DFT results

r2SCAN meta-GGA gives ZnIn2Ga6 in P2/m an elastic modulus c46 of 0.9 GPa.
r2SCAN meta-GGA predicts that Pr4O3Br4 in Pmm2 has an E_form of -2.8 eV atom⁻¹.
r2SCAN meta-GGA gives SbB2O4F in P32 a mean Bader atomic volume of antimony of 17.5 Å^3, a mean Bader atomic volume of boron of 1.1 Å^3, a mean Bader atomic volume of oxygen of 12.5 Å^3 and a mean Bader atomic volume of fluorine of 14.9 Å^3.
r2SCAN shifted to the HSE06 gap gives LiLaSiO4 in P21/c a photon energy at which the direct absorption coefficient reaches 1 μm⁻¹ of 6.88 eV, a computed E_onset − Eg of 0.51 eV, a photon energy at which the direct absorption coefficient reaches 10 μm⁻¹ of 7.25 eV, an absorption coefficient at 589 nm from direct transitions of 0.00 per μm and an ideal solar cell efficiency η (thickness L = 0.5 μm, direct absorption) of 0.0 %.